When wurtzite AlAs in P63mc (+1% uniaxial strain along [0001]) is calculated with DFT-PBEsol, the reciprocal of the direction-averaged inverse hole effective mass is 0.278 mₑ, the ΔE vs. the undeformed cell is 0.912 meV atom⁻¹ and the stress along the uniaxial loading direction (positive for tension) is 1.314 GPa.